First-principles data

vacancy-containing SrTiO3 perovskite (1 Sr-site and 1 O-site vacancy in 4 formula units), lowest arrangement found, stress-free, space group P1, pseudocubic axes a ≤ b ≤ c, single domain at 0 K and fixed strain by DFT-PBEsol (remark: the same calculation in r2SCAN+rVV10 missed its lab check; functionals disagree over twofold along one direction; functionals disagree on whether it's polar; the cell is polar, so this may be a frozen ferroelectric's response; omits the quantum motion that keeps real SrTiO3 non-polar) => mean static permittivity 36.3, static permittivity along a 37.2, static permittivity along b 20.5, static permittivity along c 51.1
Si(100)-(2×1), with one H on each dimer atom, HfI4 adsorbed, 1.18 nm² cell by transition-state theory on optB88-vdW//r2SCAN+rVV10 (remark: not checked against measurements) => log10 of the rate constant of molecular desorption in s⁻¹ (150 °C) 11.2, log10 of the rate constant of molecular desorption in s⁻¹ (250 °C) 12.4
Mo self-diffusion along the metastable form of the coincidence interface of Mo(110) with two sheets of graphene, matched at 16:22 surface cells, rotated by 6.2°, graphene strained by -0.1% and -2.6% by RPBE+D4 (remark: the same calculation in r2SCAN missed its lab check; an idealized interface; its dispersion energy is unsure; the clean interface may be only metastable) => migration barrier of the Mo vacancy (along [-111]) 1.61 eV, migration barrier of the Mo vacancy (along [1-12]) 1.61 eV, migration barrier of the Mo self-interstitial (along [-111]) 0.25 eV, migration barrier of the Mo self-interstitial (along [1-12]) 0.25 eV
gas-phase dissociative electron attachment e⁻ + Me2S → SMe + CH3⁻, parent molecule: dimethyl sulfide by B2GP-PLYP-D3(BJ)//ωB97X-D3(BJ) (remark: not checked against measurements) => thermochemical threshold energy at 0 K 3.03 eV
polar o-ZrO2 with 6.25% of the cations replaced by La and 1.56% of the O sites left vacant as compensation, (001) film at +2% biaxial strain, one quasi-random Zr30La2O63 cell by r2SCAN+rVV10 (remark: not checked against measurements) => mean static permittivity (at fixed strain) 28.7, static permittivity normal to the film (at fixed strain) 30.8, mean optical permittivity 4.99, static permittivity along the long axis a (at fixed strain) 23.5, static permittivity along b (at fixed strain) 31.8, static permittivity along the polar axis c (at fixed strain) 30.8
reaction Ru(cymene)(chd)(g) + 16 (CH3)2NNH2(g) → Ru(s) + 16 CH3NCH2(g) + 16 HCN(g) + 27 H2(g), chd: 1,3-cyclohexadiene, cymene: p-cymene by RPBE//rev-vdW-DF2 (remark: this method missed its lab check, putting depositions too far uphill) => electronic reaction energy 23.37 eV, reaction free energy with each gas at 1 bar (200 °C) -13.85 eV, reaction free energy with each gas at 1 bar (300 °C) -19.96 eV, reaction free energy with each gas at 1 bar (400 °C) -26.16 eV
OH-terminated amorphous Ta2O5 (4.7 OH nm⁻²), reaction O-H* + HfCl4 → O-HfCl3* + HCl at a full inhibitor layer of (dimethylamino)trimethylsilane (bound by SiMe3(NMe2) + H* → SiC3H9* + C2H7N; 3.9 per nm²), 1.27 nm² cell by HSE06-D3(BJ)//r2SCAN+rVV10 (remark: not checked against measurements; one patch of a glass that a learned potential made; the slab has a lower form) => reaction energy (from the separated reactants to the separated products) 1.29 eV
substitutional Br atom in the top layer of Ta(110), Br relaxes off the site by RPBE on rescaled rev-vdW-DF2 geometries (remark: the same calculation in rev-vdW-DF2 missed its lab check on pure metals) => substitution energy (Br taken from gaseous HBr minus ½ H2, Ta returned to solid Ta) -1.04 eV, segregation energy (from the like site 4.6 Å deep, negative if this site is favored) -3.91 eV
OH-terminated amorphous SiO2 (4.1 OH nm⁻²), reaction O-[C5H15N2Si]* + MoCl5 → O-MoCl4* + [C5H15N2Si]Cl at a full inhibitor layer of tris(dimethylamino)(methyl)silane (bound by SiMe(NMe2)3 + H* → SiC5H15N2* + C2H7N; 1.4 per nm²), 1.45 nm² cell, gas at 10 Pa by transition-state theory on rev-vdW-DF2//r2SCAN+rVV10 (remark: not checked against measurements; one patch of a glass that a learned potential made; the adsorbed precursor is ionized, so this holds only at about one per cell; the slab has a lower form; with estimated vibrations) => log10 of the net rate per site in s⁻¹, ignoring competing reactions (250 °C) -13.9, log10 of the net rate per site in s⁻¹, ignoring competing reactions (400 °C) -11.0, log10 of the net rate per site in s⁻¹, ignoring competing reactions (550 °C) -9.0
gas-phase reaction InMe(OMe)2 → In(OMe)2 + Me by a collision-limit estimate on PBE0-D3(BJ) (remark: not checked against measurements) => log10 of an upper bound on the high-pressure rate constant in s⁻¹ (200 °C) -9.7, log10 of an upper bound on the high-pressure rate constant in s⁻¹ (300 °C) -5.0, log10 of an upper bound on the high-pressure rate constant in s⁻¹ (400 °C) -1.7
pair of neutral Na and As atoms in vacuum, lowest electronic state found, head-on collision, by centre-of-mass energy by scalar-relativistic CCSD(T) (remark: not checked against measurements) => distance of closest approach (at 1000 eV) 0.4485 Å, distance of closest approach (at 3000 eV) 0.2958 Å
rutile TiO2 with 1 Ti replaced by Mg and 1 oxygen vacancy in a supercell of 8 formula units, lowest arrangement found, (101) film clamped to the lattice of IrO2, space group P1, the ideal rutile cell's axes by DFT (LDA) (remark: the same calculation in PBEsol on the r2SCAN+rVV10 structure missed its lab check; for one orientation of the dopants) => optical permittivity along a 6.28, optical permittivity along b 6.08, optical permittivity along c 6.93
gas-phase reaction Al(C2H5)2(CH3) → Al(C2H5)(CH2)(CH3) + CH3 by a collision-limit estimate on CCSD(T)//PBE0-D3(BJ) with Lindemann falloff (remark: not checked against measurements) => log10 of an upper bound on the rate constant in s⁻¹ (300 °C, in 100 Pa of N2) -11.6
F-atom loss on electron ionization of gaseous MoF4 (products: MoF3⁺ + F + 2 e⁻) by CCSD(T)//ωB97X-D3(BJ) (remark: not checked against measurements) => thermochemical threshold energy at 0 K 14.01 eV
HfSi (Pnma, No. 62), (100) facet, outer planes as cut: Hf/Hf/Si/Si at depths of 0.0/1.0/1.9/2.5 Å, axes: 6.9 × 3.8 × 5.2 Å by rev-vdW-DF2 (remark: not checked against measurements) => surface energy (at mid-range chemical potentials) 3.26 J/m², surface energy (Si-poor limit) 2.94 J/m², surface energy (Si-rich limit) 3.58 J/m²
a-Si3N4 slab terminated by NH2 (4.3 nm⁻²) and NH (4.3 nm⁻²), reaction [C4H10N]H* + Hf(NMe2)4 → [C4H10N]Hf(NMe2)3* + HNMe2 (Hf(NMe2)4 = tetrakis(dimethylamido)hafnium) at a full inhibitor layer of butylamine (bound by BuNH2 → C4H11N*; 1.7 per nm²), less one molecule per cell,, 1.16 nm² cell, gas at 10 Pa by transition-state theory on r2SCAN+rVV10 (remark: not checked against measurements; its edge-sharing tetrahedra may be unusually reactive; one patch of a glass that a learned potential made; the slab has a lower form; with estimated vibrations) => log10 of the prefactor of the reaction from the adsorbed state in s⁻¹ (250 °C) 13.1, log10 of the rate constant of the reaction from the adsorbed state in s⁻¹ (250 °C) 4.9
a-In-Ga-O (cation ratio In:Ga = 1:1), H atom (neighbours Ga at 1.54 Å (which has 3 O); nearest O at 2.35 and 2.64 Å; H at 2.21 Å) at an O vacancy holding two H (charge 0; as two H on metals; the missing O was bonded to 1 In and 2 Ga; nearest metals Ga at 1.9 Å, Ga at 2.0 Å, In at 2.2 Å, In at 3.5 Å and Ga at 3.7 Å) by DFT-r2SCAN (remark: such values missed their lab check, which had only other elements; a learned potential made the glass) => quadrupole coupling C_Q of ²H 0.086 MHz, field-gradient asymmetry η 0.14
surface-bound CH2CHNH2 on silicon-terminated NiSi2(111) by optB88-vdW//rev-vdW-DF2 (remark: the same calculation in rev-vdW-DF2 missed its lab check) => adsorption energy (negative if bound) -1.09 eV, formation energy (against CH4(g), NH3(g) and H2(g)) 1.67 eV
gaseous InF3(NCMe), name: (acetonitrile)trifluoroindium by PBE0-D3(BJ)//ωB97X-D3(BJ) (remark: not checked against measurements) => vertical ionization energy 11.97 eV, adiabatic ionization energy 11.11 eV, vertical electron affinity 0.33 eV, adiabatic electron affinity (the anion is in loosely held pieces) 1.99 eV, anion vertical detachment energy (the anion is in loosely held pieces) 4.25 eV
4H-polytype SiC(11-20) covered by H, reaction CH3(g) + H* → CH4(g) (abstraction by a radical) at a surface Si atom, 1.07 nm² cell by r2SCAN+rVV10 => zero-point correction to the activation barrier (from the adsorbed state) -0.02 eV, zero-point correction to the transition-state energy (relative to the separated reactants) 0.01 eV, zero-point correction to the adsorption energy before reaction 0.04 eV, zero-point correction to the reaction energy (from the separated reactants to the separated products) 0.16 eV
CNH(ads) → CN(ads) + H(ads) on CoSi2(110) with mixed Co/Si termination by r2SCAN+rVV10//rev-vdW-DF2 (remark: not checked against measurements) => reaction energy (each species adsorbed separately) -0.19 eV
polar orthorhombic (Pca21) ZrO2 with Zn on 3.12% of the cation sites and W on 3.12% of the cation sites, stress-free, one quasi-random Zr30ZnWO64 cell by r2SCAN+rVV10 => effective coordination number of O 3.3, mean bond length of O 2.132 Å
OH-terminated amorphous TiO2 (4.1 OH nm⁻²), tetraisopropoxohafnium adsorbed, 1.46 nm² cell by transition-state theory on HSE06-D3(BJ)//r2SCAN+rVV10 (remark: not checked against measurements; one patch of a glass that a learned potential made) => Arrhenius activation energy of molecular desorption (250 °C) 2.86 eV, log10 of the rate constant of molecular desorption in s⁻¹ (150 °C) -10.6, log10 of the rate constant of molecular desorption in s⁻¹ (250 °C) -4.1, log10 of the rate constant of molecular desorption in s⁻¹ (350 °C) 0.3, log10 of the rate constant of molecular desorption in s⁻¹ (450 °C) 3.5
the gas-phase ion-pair formation e⁻ + Pd(PF3)2 → Pd(PF3)⁺ + PF3⁻ + e⁻ by PBE0-D3(BJ)//ωB97X-D3(BJ) (remark: not checked against measurements) => thermochemical threshold energy at 0 K 9.97 eV